DFT results

| compound | space group | system | functional | remark | result |
|---|---|---|---|---|---|
| cupric oxide | P42/mmc, no. 131 | (101)-oriented surface, 10.1 Å film | DFT (PBE) | doubtful: it includes the strain energy of another functional's geometry | surface energy 0.61 J/m2 |
| CoFe | - | thin film exposing the (110) face, about 10 Å thick, with Al for the outermost Fe | DFT (PBEsol) | - | work function 4.78 eV |
| LuGaO3 | C2/m | (001) surface, 17.9 Å film | DFT (r2SCAN) | - | ionization potential 6.59 eV |
| NbMoB4 | Immm | - | DFT (PBEsol) | - | formation energy -0.57 eV/atom |